DFT results

Crystal, System, Method, Atoms-in-molecules (AIM) charge of the reacting Zn atom at the transition state [e], Atoms-in-molecules (AIM) charge of the reacting C atom at the transition state [e]
bare TiN(100), "reaction ZnEt2 → ZnEt* + Et* (ZnEt2 = diethylzinc) at a full inhibitor layer of aniline (bound by aniline → C6H6N* + ½ H2; 4.5 per nm²), 1.78 nm² cell", r2SCAN+rVV10, 0.95, -0.42